Calculated properties

Si DB with three O nearest neighbours near the interface of SiO2/4H-SiC, polar faces, 4.6 Å into the amorphous SiO2 from interface 1, the Si face, (0001), of 4H-SiC against SiO2, total charge 0, reaction: Si• + H2S → Si-SH + H by HISS + transition-state theory with a kT/h prefactor (remark: one path at one site in one model; an end point may not be fully relaxed; not checked against measurements) -> log10 k_−1 (k_−1 in s⁻¹, reverse step, ZPE-corrected) at 125 °C 10.9, log10 k_−1 (k_−1 in s⁻¹, reverse step, ZPE-corrected) at 400 °C 12.0
a Si dangling bond (backed by two Si and one O) near the interface of HfO2 on Si(001), 0.4 Å into the Si from interface 1, the upper (001) face of Si against HfO2, total charge 0, reaction: Si-H + NH3 → Si-NH2 + H2 by r²SCAN + transition-state theory with a kT/h prefactor (remark: one path at one site in one model; the products have a lower arrangement; not checked against measurements) -> log10 k_−1 (k_−1 in s⁻¹, reverse step, ZPE-corrected) at 125 °C -7.6, log10 k_−1 (k_−1 in s⁻¹, reverse step, ZPE-corrected) at 400 °C 1.0
a Ge dangling bond (backed by three Ge) near the interface of Al2O3 on Ge(001), 0.7 Å into the Ge from interface 1, the upper (001) face of Ge against Al2O3, total charge 0, reaction: Ge-H → bare Ge + H on a nearby anion by HSE06 + transition-state theory with a kT/h prefactor (remark: one path at one site in one model; not checked against measurements) -> log10 k_−1 (k_−1 in s⁻¹, reverse step, ZPE-corrected) at 125 °C -1.8, log10 k_−1 (k_−1 in s⁻¹, reverse step, ZPE-corrected) at 400 °C 4.5
O vacancy near the interface of a-SiO2 on ML MoS2, 3.2 Å into the amorphous SiO2 from interface 1, total charge +1, reaction: Si-H-Si → Si-Si + H on a nearby anion by HSE06+D3(BJ) + transition-state theory with a kT/h prefactor (remark: one path at one site in one model; the products have a lower arrangement; not checked against measurements) -> log10 k_−1 (k_−1 in s⁻¹, reverse step, ZPE-corrected) at 125 °C -8.4, log10 k_−1 (k_−1 in s⁻¹, reverse step, ZPE-corrected) at 400 °C 0.5